transition-state theory on optB88-vdW//r2SCAN+rVV10 predicts that tricarbonyl(2,3-dimethylbutadiene)ruthenium adsorbed on a full inhibitor layer of acetic acid (bound by AcOH + OH* → C2H3O2* + H2O; 3.4 per nm²) on amorphous SiO2 with 4.1×10¹⁴ OH/cm² (A = 1.45 nm², P = 10 Pa) (remark: not checked against measurements; one patch of a glass that a learned potential made; the slab has a lower form; with estimated vibrations) has a log₁₀ of the equilibrium fractional surface coverage of the undissociated molecule at 250 °C, reactions excluded of -6.1.